Simulation summary

rev-vdW-DF2 predicts that the reaction Hf(N(CH3)2)3(NH3)(Cp)* → Hf(N(CH3)2)3(Cp)* + NH3* on Hf/N-terminated HfN(100) has a Hf-N distance in the transition state (breaking bond) of 2.71 Å, a magnitude of the transition state's imaginary frequency (rigid slab) of 60 cm-1, a net Bader charge on the adsorbate in the transition state of -0.83 e and a zero-point correction to the forward barrier of -0.05 eV.